Computed values

At the PBEsol+D3(BJ)-ATM+SOC level, IrSF (P3m1, #156) shows a bulk modulus of 64 GPa.

According to r2SCAN+rVV10, Zn₃Pt₂Nb (P4/mmm, #123) has a density of states within about 0.2 eV of the Fermi level of 0.291 states/eV per atom.

At the r2SCAN+rVV10 level, ordered Sn₀.₇₅Ge₀.₂₅Te (Pm, #6) (remark: without LO-TO splitting) shows a highest zone-center phonon of 174 cm-1.

According to r2SCAN+SOC, Pt₈Hf (I4/mmm, #139) has a formation energy of -0.53 eV/atom.

According to LDA, In2GaP2As (I-4m2) (+3% biaxial strain in the (001) plane, other dimensions held) (remark: doubtful: the gap is so narrow that the bands may be crossed or inverted) has a calculated smallest direct gap of 0.136 eV.

At the rVV10 level, Ti₃S₂Se₄ (P3m1, #156) ((0001)-plane biaxial strain: +1%, cell clamped out of plane) shows a density of states within about 0.2 eV of the Fermi level of 0.285 states/eV per atom, an energy relative to the unstrained cell of 1.807 meV/atom and a mean in-plane stress, positive in tension of 1.338 GPa.

At the SevenNet-l3i5 (machine-learned potential) level, Ca2MnAg3Ge4 (C222) shows a formation energy of -0.32 eV/atom.

According to r2SCAN, TaNb2Au6 (R-3m) (at 6 GPa) has a change in volume of -2.741 %.

According to PET-OMat-S+D3(BJ) (machine-learned potential), AlCuS₂ (P3m1, #156) has a formation energy of -0.80 eV/atom.

At the HSE06 level, Al₂GaB₂P₅ (Imm2, #44) (same cell size and shape as GaAl₂B₂As₅) shows a calculated band gap of 1.50 eV.

According to LDA, ordered Hf₀.₅Zr₀.₅Mo (Fm-3m, #225) (same cell size and shape as HfTaMo₂) (remark: doubtful: the average over energy may be far from the value at the Fermi level itself, and can even change the other way) has a density of states within about 0.2 eV of the Fermi level of 1.450 states/eV per atom.

At the SevenNet-0 (machine-learned potential) level, Ba4O3F (Pm-3m) shows a volume of 22.8 Å³/atom.

According to r2SCAN, Sc₄AsSe₃ (Cmmm, #65) (biaxially strained by +2% in the (001) plane) has a longest distance from Se to its first shell of neighbours of 2.904 Å and a strain normal to the (001) plane of -1.368 %.

At the PET-MAD-S 1.6 (machine-learned potential) level, Cu₄AuRh (F-43m, #216) shows a bulk modulus of 153 GPa.

At the r2SCAN level, Ni₂YSi₂ (I4/mmm, #139) (biaxially strained by -2% in the (110) plane) shows a calculated band gap of 0.00 eV.

According to WC, beta-MoGe₂ (I4/mmm, #139) (under uniaxial strain of -3.6% in the [100] direction) (remark: without LO-TO splitting) has a highest zone-center phonon of 272 cm-1.